Formula; Symmetry; System; Functional; Remark; D(E) averaged from about 0.4 eV below to about 0.4 eV above E_F [states/eV per atom]
tetragonal Ag7Cu; P4/mmm, No. 123; neutral Cu vacancy (V_Cu), cell size N_atoms = 32; GGA-PBEsol; -; 0.285
tetragonal Ni2Si3V; P-4m2, No. 115; Bi at the Si position (Bi_Si) (site 1 of 3), 16.7% Bi-doped; GGA-PBEsol; doubtful: the average over energy may be far from the value at the Fermi level itself, and can even change the other way; 0.718